Calculated properties

We ran HSE03 on a (10-10)-oriented hexagonal ScRhAs surface (P-62m) (d_slab = 11.4 Å) and found that its calculated energy gap is 0.00 eV. We ran r2SCAN on a (100)-oriented tetragonal CaRuIrSi2 surface (I-4m2) (d_slab = 6.2 Å) and found that its density of states N(E) averaged over approximately EF ± 0.2 eV is 0.571 states/eV per atom. When the (110) surface of Hf2Ta2NbC5 (I4/mmm) (9.0 Å film) is calculated with HSE06, the calculated energy gap is 0.00 eV. We ran PBEsol on a (010)-oriented orthorhombic ordered Rb0.6Li0.4I surface (Immm) (d_slab = 9.1 Å) and found that its conduction band minimum below the vacuum level is 2.03 eV.